Computed values

GGA-PBE gives the (11-20) surface of gallium arsenide (GaAs) [P63/mmc] (3.8 Å thick layer) an E_surf of 0.17 J m-2. Experiment gives GaAs (F-43m) a surface energy of 0.73 J/m² (single crystal, (110) face, indentation bend fracture).
MEAM (force field) predicts that rock-salt titanium nitride(0 0 1) (10.6 Å thick layer) has an E_surf of 2.30 J m-2.